With rev-vdW-DF2, we obtain for Si absorbed interstitially just under the (110) surface of Rh (1.6 Si atoms/nm², most stable site 2.15 to 4.3 Å deep) (remark: metastable, as a structure with a displaced host atom lies over 1 eV lower) a vertical offset of Si above the highest atoms of the clean substrate of -3.76 Å, a shortest d(Si–Rh) of 2.19 Å and a Si Bader charge of 1.77 e.